Calculated properties

compound  space group  case  theory  result
L12 TaCo₃  -  -  HSE06  near-Fermi-level density of states (DOS, window half-width ≈ 0.4 eV) 0.392 states/eV per atom
CuAgP₂N₄  I4̄  (1,1) superlattice  r²SCAN  volume 10.3 Å^3/atom
AlAg  P6̄m2  (1,1) superlattice  r²SCAN  density ρ 6.822 g/cc; average nearest-neighbor distance 2.782 Å; cell length a 2.929 Å; lattice parameter c 4.419 Å; mean nearest-neighbour (NN) distance of aluminum for a coordination number of 12 2.855 Å; mean nearest-neighbour (NN) distance of silver for a coordination number of 12 2.855 Å
CuNiAlB₂  Cmmm  (1,1) superlattice  PET-OMat-S (machine-learned potential)  volume 10.0 Å^3/atom